DFT results

Compound; Symmetry; Functional; Remark; Result
Al6Cd4O12Se; I-43m, cubic; r2SCAN; -; electron effective mass m* 0.39 m0
PtCsS2; Cmcm, orthorhombic; r2SCAN+rVV10; -; "mean atoms-in-molecules (AIM) basin volume for Cs 39.2 Å³; mean atoms-in-molecules (AIM) basin volume for Pt 25.0 Å³; mean atoms-in-molecules (AIM) basin volume for S 30.6 Å³"
C38H28N2O8; P-1, triclinic; r2SCAN+rVV10; -; "EFG tensor eigenvalue Vzz for N -8.11 ×10²¹ V/m²; ηQ(N) 0.25; absolute value of eQV_zz/h at the nitrogen nucleus 4.01 MHz; highest ν_NQR(N) 3.25 MHz"
Y3Ni2Zn9; Immm; r2SCAN; -; atomic volume 16.8 A^3/atom
PuU2Rb2Te6; C2/m, monoclinic; r2SCAN+rVV10; -; "U–Te nearest-neighbor distance 3.11 Å; Pu–Te nearest-neighbor distance 3.15 Å; Rb–Te nearest-neighbor distance 3.63 Å"
Zn2SnGeN4; Pmn21; r2SCAN + SOC; -; "spin splitting of the valence band 1 meV; magnitude of the conduction-band spin splitting 0.00 meV"
PuMnCsCl6; P312, trigonal; r2SCAN+U+rVV10; -; electron eff. mass (ab plane) 28 m0
Al2AgCu2; P4/mbm, tetragonal; r2SCAN; elastically unstable; density ρ 6.77 g/cm3